Computed values

Calculations on MgCd₃Te₃Se (R3m) with HSE06 hybrid DFT yield a θ_D from the mean sound velocity of 176.7 K.

Calculations on CaAuMgZnGa (C2) with vdW-DF3-opt1 yield an average volume per atom of 20 Å³ per atom.

With HSE06 hybrid DFT, we obtain for the (010) TaNbNi₂Al₄ surface (Cm) (film 5.6 angstroms in thickness) a density of states within about 0.2 eV of the Fermi energy of 0.518 states/eV per atom.

With DFT (PBEsol), we obtain for Zr-site Er (4-fold site) in Zr₃GeO₈ (I4̄2m) (1 out of 12) a total spin moment per cell of 4 μ_B and a largest single-site spin moment (m_max) of 3.069 μ_B.